DFT results

SrAu3Al4 intermetallic (space group P4/mmm, #123) by r2SCAN meta-GGA => resistivity × MFP, worst axis 21.9 ×10⁻¹⁶ Ω m²
Au12In3Al (space group P4/mmm) by r2SCAN meta-GGA => resistivity × MFP, worst axis 11.1 ×10⁻¹⁶ Ω m²
Y3ZrAg2 intermetallic (space group P4/mmm, #123) by r2SCAN meta-GGA => resistivity × MFP, worst axis 21.9 ×10⁻¹⁶ Ω m²
Sc5CoAu2 intermetallic (space group Pbam, #55) by r2SCAN meta-GGA => resistivity × MFP, worst axis 39.1 ×10⁻¹⁶ Ω m²
Rh3Pt3Zn2 intermetallic (space group Pmmm, #47) by r2SCAN meta-GGA => resistivity × MFP, worst axis 10.8 ×10⁻¹⁶ Ω m²
Mg4NiIrIn2 intermetallic (space group P-6m2, #187) by r2SCAN meta-GGA => resistivity × MFP, worst axis 17.9 ×10⁻¹⁶ Ω m²
calcium copper arsenide Ca2Cu3As4 (space group Ibam, #72) by r2SCAN meta-GGA => resistivity × MFP, worst axis 32.4 ×10⁻¹⁶ Ω m²
Sr2LaPt4Sn3 intermetallic (space group P-4m2, #115) by r2SCAN meta-GGA => resistivity × MFP, worst axis 45.4 ×10⁻¹⁶ Ω m²
NdOs2B2 (space group Fddd) by r2SCAN meta-GGA => resistivity × MFP, worst axis 42.5 ×10⁻¹⁶ Ω m²
NaRu2P2 (space group I4/mmm) by r2SCAN meta-GGA => resistivity × MFP, worst axis 15.4 ×10⁻¹⁶ Ω m²
W4Mo5 (space group I4/mmm) by r2SCAN meta-GGA => resistivity × MFP, worst axis 8.43 ×10⁻¹⁶ Ω m²
ScGe2 (space group I41/amd) by r2SCAN meta-GGA => resistivity × MFP, worst axis 33.9 ×10⁻¹⁶ Ω m²